Task: estimate the HSE06 on r²SCAN geometries result for an O atom (bonded to 1 In and 2 Ga; 3.45 Å from the defect) at an O vacancy (charge 0; the missing O was bonded to 1 In and 2 Zn; nearest metals Zn at 1.6 Å, In at 1.8 Å, Zn at 2.1 Å, Zn at 3.8 Å and In at 4.0 Å) in InGaZnO4 (amorphous, low density, 5.24 g/cm³) (remark: such values missed their lab check; a learned potential made the glass).
Answer: ¹⁷O quadrupolar coupling constant C_Q -5.41 MHz